Simulation summary

Compound & System & Theory & Remark & Nuclear quadrupole interaction constant C_Q(¹¹⁵In) [MHz] \\
\hline
amorphous InGaZnO4 (cooled at 270 K/ps) & In atom (bonded to 5 O at 2.12 to 2.19 Å), defect-free, quenched sample 1 & r2SCAN with semicore states & such values missed their lab check, which had only other elements; a learned potential made the glass; the sign means little, as η is near 1 & -178 \\